{"formula": "CsCr2OS2", "sg": "Pmma", "xc": "r2SCAN+rVV10", "largest local moment [Bohr magnetons]": 2.77, "μ_0M_s [T]": 0.00, "modulus of the electron spin polarization P(EF) [%]": 0.0, "energy change from FM to the most stable non-FM ordering [meV per magnetic atom]": -115}